First-principles data

| Crystal | Space group | System | Functional | Remark | Result |
|---|---|---|---|---|---|
| cubic zirconium nitride | Fm-3m | silver diffusing by the vacancy mechanism, on N's site, paired with a vacancy of N | HSE06 on r2SCAN geometries | not checked against measurements; a hybrid on so coarse a k-mesh is unreliable in a metal; activation energies built on it missed their lab check | E_m (3D) 3.10 eV |
| Er-substituted GaN in the zinc blende structure, with an Er cation site fraction of 16.7% | - | stress-free, one quasi-random Ga40Er8N48 cell | r2SCAN+rVV10 | not checked against measurements | energy relative to the wurtzite-type (B4) structure 44.3 meV per formula unit |
| GaP | F-43m | intrinsic stacking fault on (111), under 3% compressive strain along the plane's normal, counting the work against that constant stress | PBEsol on r2SCAN geometries | not checked against measurements | fault energy per unit area 59.6 mJ/m² |
| hydroxylated monoclinic HfO2(-111), with 2.3 terminal OH and 2.3 bridging OH per nm² | - | reaction O-H* + AlCl3 → O-AlCl2* + HCl (first ligand exchange), 1.31 nm² cell | rev-vdW-DF2//r2SCAN+rVV10 | r2SCAN+rVV10 missed its lab check on barriers; other bonds change too; the saddle covers only part of the step; the saddle may be that of another motion | activation barrier (from the start of the path) 0.01 eV; transition state energy E_TS referenced to the non-interacting reactants -1.82 eV; overall barrier height including desorption, max(E_j − E_i) over all states i and later states j 1.25 eV |
| a-InGaZnO (In:Ga:Zn = 2:1:2) | - | O atom (bonded to 2 Ga and 1 Zn at 1.83 to 1.95 Å), defect-free, quenched sample 4 | LAK on r2SCAN geometries | such values missed their lab check; a learned potential made the glass | C_Q(¹⁷O) -4.22 MHz |
| the reaction CNH2* → CNH* + H* on Si-terminated HfSi(210) (axes b < c < a) | - | - | rev-vdW-DF2 | - | N-H bond length in the transition state (breaking bond) 1.55 angstrom; transition-state imaginary-mode wavenumber with immobile slab atoms, sign dropped 1194 cm^-1; net atomic Bader charges summed over the adsorbate in the transition state -1.55 e; ZPE(TS) − ZPE(reactant state) -0.24 eV |
| Zn in place of one Al atom in the top plane of the Al/Rh-terminated RhAl(110) surface | - | - | RPBE on rescaled rev-vdW-DF2 geometries | the same calculation in rev-vdW-DF2 missed its lab check on pure metals | E_sub (Zn replacing Al, solid Zn and Al as references) 0.83 eV; ΔE_seg (this site minus the equivalent site at 4.3 Å depth) -0.26 eV |
| cubic platinum dialuminide | Fm-3m | chlorine diffusing interstitially, at the highest saddle for diffusion in three dimensions, Cl next to 2 Al and 2 Pt, host Al displaced off the lattice sites | r2SCAN | - | partial charge on chlorine from Bader analysis -0.86 e; chlorine atomic volume V from Bader partitioning 19.0 Å^3 |
| SiF4/α-quartz SiO2(0001), geminal silanol density 9.7 nm⁻² | - | coverage 0.70 per nm², intact | rev-vdW-DF2//r2SCAN+rVV10 | the same calculation in r2SCAN+rVV10 missed its lab check | adsorption energy, negative when adsorption is favourable -0.22 eV |
| the reaction CH3OH* + F* → CH3O* + HF* on Mo(110) precovered with 7.1 F per nm² | - | 1.12 nm² cell | harmonic transition-state theory on r2SCAN+rVV10//rev-vdW-DF2 | the same calculation in rev-vdW-DF2 missed its lab check on clean surfaces' barriers; the layer rearranges into a higher form than its reference, and a lower one may exist | log10 of the forward rate constant in s⁻¹ at 200 °C, per site at unit coverages 8.9; log10 of the forward rate constant in s⁻¹ at 300 °C, per site at unit coverages 9.9; log10 of the forward rate constant in s⁻¹ at 400 °C, per site at unit coverages 10.7 |
| gaseous TaS | - | name: tantalum monosulfide | CCSD(T)//ωB97X-D3(BJ) | not checked against measurements; a ground state's spin is unsure | vertical ionisation energy (VIE) 7.56 eV; first adiabatic ionization energy 7.58 eV |
| gas-phase dissociative ionization e⁻ + Si(OMe)3(OtBu) → Si(OMe)2(OtBu)⁺ + OCH3 + 2 e⁻ | - | - | B2GP-PLYP-D3(BJ)//ωB97X-D3(BJ) | not checked against measurements | E_th (thermochemical, 0 K) 11.04 eV |